DFT results

HISS gives V_O near the Al2O3/In0.5Ga0.5As(001) interface (As-terminated In0.5Ga0.5As) (3.6 Å into the amorphous Al2O3 from interface 2, the lower As-terminated (001) face of In0.5Ga0.5As against Al2O3, at a site bonded to 3 Al) (remark: one site in one model; one charge is only metastable; includes a wider rearrangement of the stack; a lower structure may be missing; the same calculation in HSE06 missed its lab check) a transition level above valence band of In0.5Ga0.5As (+2/+1) of 1.94 eV.